Compound	Symmetry	System	Functional	Remark	Result
monoclinic BiAuTe	C2/c	-	HSE06 hybrid DFT	-	computed band gap 0.18 eV
triclinic Ca4HfTi3Si4O20	P-1	gap: G0W0, wavelength: 266, thickness: 500	r2SCAN with independent particles and G0W0's gap, where absorption reaches 1 per μm	by direct transitions alone, 0.12 eV above the indirect gap	photon energy at which absorption reaches 1 per μm 5.76 eV
cubic MgHf3N4	Pm-3m	-	r2SCAN, from the Fermi surface	-	mean plasma frequency 6.73 eV
monoclinic Rb2ZnBr4	P2_1/m	-	r2SCAN+rVV10	-	formation energy -1.63 eV/atom
Tl2MgNiAl10F36	P-1	-	r2SCAN meta-GGA	-	computed band gap 3.77 eV
cubic Ni4Ga3Al	Im-3m	-	r2SCAN meta-GGA	-	formation energy -0.44 eV/atom
cubic TaVWRe	F-43m	-	r2SCAN meta-GGA	-	bulk modulus 277 GPa
rhombohedral KVS2	R-3m	-	r2SCAN meta-GGA	-	computed band gap 0.00 eV
tetragonal BaRu2H6	P4_12_12	-	r2SCAN meta-GGA	-	density 6.69 g/cm³; energy above competing phases 29 meV/atom; cohesive energy 3.50 eV/atom
tetragonal BeSi2CN2	I-4m2	-	r2SCAN+rVV10	-	formation energy -1.03 eV/atom
monoclinic Fe2CrTi2O8	Pc	-	r2SCAN+U with the gap of HSE06, with independent particles	-	film's extinction coefficient k at 193 nm 1.25; film's refractive index n at 193 nm 2.14
rhombohedral Y14N9S5	R-3m	-	r2SCAN, from the optical spectrum	-	plasma energy of the free electrons 3.64 eV
rhombohedral Cs8AuTl6In5	R-3c	temperature: 300	Boltzmann equation in r2SCAN+rVV10	-	mean lattice thermal conductivity in r2SCAN with dispersion forces at 300 K 0.21 W/(m K); lattice thermal conductivity in its worst direction at 300 K by the Boltzmann equation in r2SCAN 0.20 W/(m K); ratio of the best direction's lattice thermal conductivity to the worst's at 300 K by the Boltzmann equation in r2SCAN 1.06; mean width of the phonons, as a share of their frequency, at 300 K by the Boltzmann equation in r2SCAN 5.86 %; share of the lattice thermal conductivity that is tunnelling between modes at 300 K by the Boltzmann equation in r2SCAN 34.44 %
MgSiN2	P41212	-	r2SCAN, of the electrons alone, at long wavelengths	-	birefringence 0.024; refractive index 2.004
tetragonal Mo2Tc5Ge2	I4/mmm	-	anisotropic Eliashberg theory in r2SCAN	-	superconducting temperature by anisotropic Eliashberg theory in r2SCAN 12.3 K
orthorhombic PbHfS3	Pnma	-	r2SCAN+rVV10	-	shear modulus 40 GPa; Young's modulus 104 GPa
GaSi2Se	P-3m1	temperature: 300	r2SCAN+rVV10	-	lattice thermal conductivity along c at 300 K by the Boltzmann equation in r2SCAN 1.22 W/(m K)
tetragonal TlF	P4/nmm	-	HSE06 hybrid DFT	-	computed least direct gap 3.98 eV
(0001) rhombohedral K2Sr6Cd7Ge39 surface	R3	-	r2SCAN+rVV10	-	surface energy 0.78 J/m2
trigonal Mg5Pd5Sb	P3m1	-	r2SCAN+rVV10	-	magnetic moment 0.00 μB/atom
tetragonal MgCd4S5	I-4	-	Boltzmann equation in r2SCAN+rVV10	-	share of the lattice thermal conductivity that is tunnelling between modes at 300 K by the Boltzmann equation in r2SCAN 1.43 %; ratio of the best direction's lattice thermal conductivity to the worst's at 300 K by the Boltzmann equation in r2SCAN 1.26; lattice thermal conductivity in r2SCAN with dispersion forces at 300 K in the worst direction 5.80 W/(m K); mean width of the phonons, as a share of their frequency, at 300 K by the Boltzmann equation in r2SCAN 1.20 %; mean lattice thermal conductivity at 300 K by the Boltzmann equation in r2SCAN 6.81 W/(m K)
tetragonal VMnCo4GaSi	I4_1md	-	r2SCAN meta-GGA	-	largest atomic moment 3.28 μB; magnetisation 0.90 T; size of the spin polarisation at Fermi level 100 %; lead of parallel spins over the best other order 162 meV per magnetic atom
rhombohedral Y2Mn3Fe	R-3m	-	r2SCAN meta-GGA	-	magnetic moment 0.00 μB/atom
orthorhombic WNiB	Pnma	-	DFT (PBEsol)	-	formation energy -0.42 eV/atom
tetragonal RbBa2HfO4F	I4/mcm	-	r2SCAN meta-GGA	-	electronic permittivity 3.25; lowest optical vibration at Γ 48 cm⁻¹; highest vibration at Γ, with the longitudinal shift 733 cm⁻¹
rhombohedral Na2VTe2	R-3m	-	r2SCAN with the gap of HSE06, with independent particles	-	film's extinction coefficient k at 193 nm 1.63; film's refractive index n at 193 nm 2.11
NaLi11Ag6BiSb5	P-4m2	gap: HSE06, wavelength: 365, period: 100, width: 27, height: 150	Meep, on r2SCAN with the gap of HSE06	-	wire-grid extinction ratio at 365 nm 54.2 dB; wire-grid transmittance at 365 nm 66 %
(331) cubic LiInSi surface	F-43m	-	r2SCAN+rVV10	perhaps lowered by a distortion	surface energy 0.74 J/m2
(10-1) triclinic Ca6La6ScGa6Al6Hf6SbO48 surface	P1	-	r2SCAN meta-GGA	-	surface energy 1.42 J/m2
Si17C18	Cm	-	r2SCAN meta-GGA	-	computed band gap 2.22 eV
rhombohedral Mn3FeGe4	R3	-	r2SCAN meta-GGA	-	volume 13.6 Å³/atom
cubic PbPtS	P2_13	-	r2SCAN meta-GGA	-	formation energy -0.46 eV/atom